Computed values

Q: What does SG4 give for LiTlZnSe2 (space group C2/m) (remark: doubtful: it includes the strain energy of another functional's geometry)?
A: The ΔHf is -0.67 eV per atom.

Q: What does MS-PBEl give for cubic BiRb₃ (remark: doubtful: it includes the strain energy of another functional's geometry)?
A: The ΔHf is -0.28 eV per atom.

Q: What does SCAN+rVV10 give for Al₂As₄B₄PSb (space group Cm)?
A: The ΔHf is -0.03 eV per atom.

Q: What does optPBE-vdW give for the titanium tin platinum selenide TiSn₂Pt₂Se₁₀ (space group C2/m) (remark: doubtful: it includes the strain energy of another functional's geometry)?
A: The ΔHf is -0.48 eV per atom.

Q: What does MACE-MPA-0 (machine-learned potential) give for the Hf-Zr-Ru-Rh compound HfZrRuRh (space group F4̄3m)?
A: The ΔHf is -0.75 eV per atom.

Task: estimate the MACE-MPA-0 (machine-learned potential) result for GeHgMgP₄Pb (space group I4̄).
Answer: ΔHf -0.02 eV per atom

Task: estimate the r²SCAN result for Nb4SnC2S (space group P-6m2).
Answer: ΔHf -0.76 eV per atom

Task: estimate the MS1 result for Fe5Al8 (space group I-43m) (remark: doubtful: it includes the strain energy of another functional's geometry).
Answer: ΔHf -0.25 eV per atom

Q: What does SG4 give for MgIn2 (space group P-62m) (remark: doubtful: it includes the strain energy of another functional's geometry)?
A: The ΔHf is -0.04 eV per atom.

Q: What does r²SCAN give for strontium dialuminate (space group C2/c)?
A: The ΔHf is -3.32 eV per atom.

Task: estimate the SevenNet-l3i5 (machine-learned potential) result for SrHgO2 (space group R-3m).
Answer: ΔHf -1.69 eV per atom

Q: What does GGA-PBEsol give for the Cu-Rh-Co-Pd compound CuRhCo₁₂Pd₂ (space group Imm2)?
A: The ΔHf is 0.05 eV per atom.

Task: estimate the GGA-PBEsol result for BeHg₃S₂Te₂ (space group Cmm2).
Answer: ΔHf -0.25 eV per atom

Task: estimate the r2SCAN+rVV10 result for a nanosheet of BiGaGeTe₄ (space group C2/m) (1 layer).
Answer: ΔHf -0.11 eV per atom

Task: estimate the MS0 result for ordered BiSb₃Te₄.₅S₁.₅ (space group Pm) (remark: doubtful: it includes the strain energy of another functional's geometry).
Answer: ΔHf -0.10 eV per atom

Q: What does GGA-PBEsol give for the titanium niobium germanide TiNbGe (space group I4/mmm)?
A: The ΔHf is -0.58 eV per atom.

Task: estimate the MACE-MPA-0 (machine-learned potential) result for the Ti-Ni-Ag-Al compound Ti₃Ni₂AgAl₁₅ (space group Cm).
Answer: ΔHf -0.16 eV per atom

Task: estimate the PBEsol+D3 result for Se₂TeZn₃ (space group I2₁2₁2₁).
Answer: ΔHf -0.37 eV per atom

Q: What does LDA give for ordered Cu₂CdSn₀.₅Si₀.₅SSe₃ (space group Cm) (remark: doubtful: it includes the strain energy of another functional's geometry)?
A: The ΔHf is -0.38 eV per atom.

Task: estimate the MACE-MPA-0 (machine-learned potential) result for ordered Na₀.₅Li₀.₅RuO₃ (space group C2) (remark: doubtful: it relaxed to a cell whose proportions differ from the given one's by over 8%).
Answer: ΔHf -1.34 eV per atom

Q: What does GGA-PBEsol give for ordered Mg₀.₅Zn₁.₅CuO₃ (space group P31m)?
A: The ΔHf is -1.27 eV per atom.

Task: estimate the GGA-PBEsol result for C₂N₃OZr₆ (space group C2/m).
Answer: ΔHf -1.79 eV per atom

Task: estimate the GGA-PBEsol result for CdCs₂HSb (space group P2₁/m).
Answer: ΔHf -0.33 eV per atom

Task: estimate the GGA-PBEsol result for the ruthenium silver oxide RuAgO₄ (space group P1̄).
Answer: ΔHf -0.58 eV per atom